According to HSE06 on r2SCAN geometries, an O atom (bonded to 1 In and 3 Zn; 3.33 Å from the defect) at an O vacancy (charge 0; the missing O was bonded to 3 In and 2 Zn; nearest metals Zn at 1.6 Å, In at 1.9 Å, In at 2.4 Å, Zn at 2.4 Å and In at 2.7 Å) in amorphous In-Zn oxide (In:Zn = 1:2) (remark: such values missed their lab check; a learned potential made the glass; includes a lasting rearrangement of the glass) has an electric quadrupole coupling constant C_Q of the O-17 nucleus of -1.25 MHz.

At the r2SCAN level, an O atom (bonded to 2 In and 2 Zn; 2.42 Å from the defect) at an O vacancy (charge +2; the missing O was bonded to 2 In and 2 Zn; nearest metals In at 2.2 Å, Zn at 2.2 Å, In at 2.4 Å, Zn at 2.5 Å and Zn at 3.2 Å) in amorphous oxide of In and Zn in the atomic ratio 1:5 (remark: such values missed their lab check; a learned potential made the glass; the structure isn't a minimum in HSE06) shows an electric quadrupole coupling constant C_Q of the O-17 nucleus of 3.14 MHz and a quadrupolar asymmetry parameter η$_Q$ of 0.27.

According to r2SCAN with semicore states, an O atom (bonded to 2 In and 1 Ga at 1.87 to 2.10 Å) in amorphous In-Ga oxide (In:Ga = 2:1) (defect-free, quenched sample 4) (remark: such values missed their lab check; a learned potential made the glass) has an electric quadrupole coupling constant C_Q of the O-17 nucleus of 5.23 MHz.

At the LAK on r2SCAN geometries level, an O atom (bonded to 1 In and 3 Zn; 3.95 Å from the defect) at an O vacancy holding two H (charge 0; as two H on metals; the missing O was bonded to 3 In and 1 Zn; nearest metals In at 2.0 Å, Zn at 2.3 Å, In at 2.5 Å, In at 2.5 Å and Zn at 2.6 Å) in amorphous In-Ga-Zn-O (In:Ga:Zn = 2:1:3) (remark: such values missed their lab check; a learned potential made the glass) shows an electric quadrupole coupling constant C_Q of the O-17 nucleus of -2.71 MHz.